## Ga2 Zn3 [P-3m1, no. 164]
HSE06 results
lowest optical phonon at the zone centre (negative if imaginary): 64.77 cm⁻¹

## Ba4 Br1 H1 N2 [R-3m, no. 166], biaxially strained by -0.75% in the (0001) plane
r²SCANh+SOC results
theoretical band gap: 1.93 eV

## Al1 Ga1 N4 Sc2 [P2/m, no. 10]
B3PW91 results
theoretical band gap: 2.61 eV

## Co1 Mg1 Ni3 Sc1 [R3m, no. 160]
r2SCAN results
formation energy: -0.32 eV per atom